Calculated properties

vdW-DF3-opt1 run on Hf2TiSSe5 (space group P3m1), +0.5% biaxial strain in the (0001) plane finished: density of states within about 0.2 eV of the Fermi level = 0.119 states/eV per atom
TM run on La2PdNiBi2 (space group P-6m2) finished: density of states within about 0.2 eV of the Fermi level = 0.471 states/eV per atom
r2SCAN+rVV10 run on Pb2CrWO6 (space group Fm-3m), +1.6% uniaxial strain along [110] finished: density of states within about 0.2 eV of the Fermi level = 0.222 states/eV per atom, spin polarisation near the Fermi level = -99.92 %, largest spin moment on one atom = 2.587 μB
r2SCAN run on Ru-Cu-Al compound Ru₃CuAl₂ (space group P3m1) finished: density of states within about 0.2 eV of the Fermi level = 0.845 states/eV per atom, shear modulus (Hill average) = 86.94 GPa, Young's modulus (Hill average) = 229.2 GPa, elastic constant C11 = 352.7 GPa, elastic constant C12 = 160.6 GPa, elastic constant C13 = 113.2 GPa
SCAN run on Ir-Al compound IrAl₈ (space group I4/mmm), ε_biax = -2.25% in the (110) plane finished: density of states within about 0.2 eV of the Fermi level = 0.405 states/eV per atom
PBEsol run on manganese gold tin sulfide (Mn₂AuSnS₄) (space group I-42m) finished: density of states within about 0.2 eV of the Fermi level = 0.564 states/eV per atom, largest spin moment on one atom = 3.598 μB
revTPSS run on Nb-Ru-Ir-Cu compound NbRuIrCu (space group Pmmm), ε_biax = +2.4% in the (001) plane, all other strains zero finished: density of states within about 0.2 eV of the Fermi level = 0.950 states/eV per atom, mean Fermi velocity = 2.822 10⁵ m/s, energy relative to the unstrained cell = 27.87 meV/atom, mean in-plane stress, positive in tension = 12.72 GPa
HSE06 run on Zn-Bi compound ZnBi₂ (space group P-3m1) (remark: doubtful: the cells may differ in a second way, such as a distortion that only some of them made, so their differences needn't come from the stated change) finished: density of states within about 0.2 eV of the Fermi level = 0.305 states/eV per atom
r2SCAN-L run on TaW₂S₂Se₄ (space group P3m1) finished: density of states within about 0.2 eV of the Fermi level = 0.317 states/eV per atom
r2SCAN run on Y-Pt-Au compound YPtAu₄ (space group F-43m) finished: density of states within about 0.2 eV of the Fermi level = 0.536 states/eV per atom
WC run on Zr4RuNi (space group P4/mmm) finished: density of states within about 0.2 eV of the Fermi level = 0.959 states/eV per atom
r2SCAN run on NbAlCo (space group P63/mmc), on the lattice of NbRuCo finished: density of states within about 0.2 eV of the Fermi level = 0.464 states/eV per atom, shear modulus (Hill average) = 80.14 GPa, Young's modulus (Hill average) = 214.3 GPa, elastic constant C11 = 350.6 GPa, elastic constant C12 = 232.7 GPa, elastic constant C13 = 122.0 GPa
LDA run on Pd-Co-Sn compound PdCoSn₆ (space group R-3) finished: density of states within about 0.2 eV of the Fermi level = 0.638 states/eV per atom
AM05 run on Ru7Co (space group R-3m) finished: density of states within about 0.2 eV of the Fermi level = 1.432 states/eV per atom, spin polarisation near the Fermi level = -10.53 %, largest spin moment on one atom = 1.284 μB
r2SCAN run on magnesium cadmium tin telluride (MgCd₂Sn₂Te₅) (space group R-3m) finished: density of states within about 0.2 eV of the Fermi level = 0.089 states/eV per atom, shear modulus (Hill average) = 23.38 GPa, Young's modulus (Hill average) = 60.48 GPa, elastic constant C11 = 80.16 GPa, elastic constant C12 = 31.28 GPa, elastic constant C13 = 35.06 GPa
LDA run on FeB-type MnB (space group Pnma), -0.75% biaxial strain in the (010) plane finished: density of states within about 0.2 eV of the Fermi level = 0.777 states/eV per atom, spin polarisation near the Fermi level = 31.19 %, largest spin moment on one atom = 1.682 μB
PBEsol run on EuZnSbF (space group P4/nmm), +1.5% shear strain between [001] and [100] finished: density of states within about 0.2 eV of the Fermi level = 2.172 states/eV per atom, spin polarisation near the Fermi level = 98.70 %, largest spin moment on one atom = 6.614 μB, energy relative to the unstrained cell = 0.265 meV/atom, shear stress = 0.298 GPa
MS2 run on V6AgAu (space group Pm-3) finished: density of states within about 0.2 eV of the Fermi level = 1.525 states/eV per atom
PBEsol run on NiPd5Si3 (space group I-4m2), -1.5% uniaxial strain along [100], other dimensions held finished: density of states within about 0.2 eV of the Fermi level = 0.479 states/eV per atom, energy relative to the unstrained cell = 2.859 meV/atom, uniaxial stress, positive in tension = -4.014 GPa
LDA run on Ca3Au2AgTl3 (space group P-62m), +3% biaxial strain in the (0001) plane (remark: doubtful) finished: density of states within about 0.2 eV of the Fermi level = 0.587 states/eV per atom
rSCAN run on Ru2CoAl (space group P4/mmm) finished: density of states within about 0.2 eV of the Fermi level = 0.770 states/eV per atom, mean Fermi velocity = 3.601 10⁵ m/s, spin polarisation near the Fermi level = 1.41 %, largest spin moment on one atom = 2.039 μB
r2SCAN run on Co-Fe compound CoFe₇ (space group Fm-3m), at the lattice parameters of CoCu₇ finished: density of states within about 0.2 eV of the Fermi level = 0.826 states/eV per atom, spin polarisation near the Fermi level = -72.83 %, largest spin moment on one atom = 2.875 μB
HSEsol run on vanadium molybdenum carbide (V₃MoC₄) (space group P4/mmm) finished: density of states within about 0.2 eV of the Fermi level = 0.418 states/eV per atom, shear modulus (Hill average) = 257.9 GPa, Young's modulus (Hill average) = 627.5 GPa, elastic constant C11 = 710.1 GPa, elastic constant C12 = 243.3 GPa, elastic constant C13 = 155.6 GPa
TASK run on Li-Ca-Ag-Bi compound Li₂CaAg₂Bi₂ (space group R-3m) finished: density of states within about 0.2 eV of the Fermi level = 0.114 states/eV per atom
AM05 run on Zr-Ti-Zn-Ga compound ZrTiZnGa (space group I-4m2), ε_biax = -2.4% in the (001) plane finished: density of states within about 0.2 eV of the Fermi level = 0.790 states/eV per atom, mean Fermi velocity = 3.537 10⁵ m/s
HSE06 run on Ir3Zn4 (space group R-3m) finished: density of states within about 0.2 eV of the Fermi level = 0.437 states/eV per atom, shear modulus (Hill average) = 49.15 GPa, Young's modulus (Hill average) = 134.6 GPa, elastic constant C11 = 266.2 GPa, elastic constant C12 = 149.4 GPa, elastic constant C13 = 115.1 GPa
PBEsol run on MgAg4As2 (space group R-3m) finished: density of states within about 0.2 eV of the Fermi level = 0.150 states/eV per atom
HISS run on Ni3AgSn2Sb (space group Cm), -1.5% biaxial strain in the (100) plane finished: density of states within about 0.2 eV of the Fermi level = 0.286 states/eV per atom, energy relative to the unstrained cell = 3.998 meV/atom, mean in-plane stress, positive in tension = -2.405 GPa
r2SCAN run on Mg-Ni-Pd-Ga compound Mg₃Ni₂PdGa₃ (space group P-6), uniaxial strain ∥ [11-20]: +2%, transverse dimensions constant finished: density of states within about 0.2 eV of the Fermi level = 0.439 states/eV per atom, uniaxial stress, positive in tension = 3.329 GPa
SOGGA11 run on Ta-Mo compound Ta₄Mo₃ (space group C2/m), ε_biax = +0.5% in the (001) plane finished: density of states within about 0.2 eV of the Fermi level = 0.686 states/eV per atom, energy relative to the unstrained cell = 0.768 meV/atom, mean in-plane stress, positive in tension = 1.684 GPa
TM run on Fe-Ir compound Fe₃Ir (space group P4/mmm), ε_biax = +3.6% in the (001) plane finished: density of states within about 0.2 eV of the Fermi level = 0.625 states/eV per atom, mean Fermi velocity = 3.469 10⁵ m/s, spin polarisation near the Fermi level = -15.43 %, largest spin moment on one atom = 2.785 μB, energy relative to the unstrained cell = 28.17 meV/atom, mean in-plane stress, positive in tension = 10.22 GPa
WC run on magnesium cobalt zinc oxide (MgCoZn₂O₆) (space group R3), under an applied pressure of 5 GPa (remark: doubtful: the average over energy may be far from the value at the Fermi level itself, and can even change the other way) finished: density of states within about 0.2 eV of the Fermi level = 0.459 states/eV per atom, spin polarisation near the Fermi level = -60.38 %